{"compound": "the gas-phase dissociative ionization e⁻ + GeFCl2 → GeCl2 + F⁺ + 2 e⁻", "method": "PBE0-D3(BJ)//ωB97X-D3(BJ)", "remark": "not checked against measurements", "0 K thermochemical threshold energy [eV]": 20.57}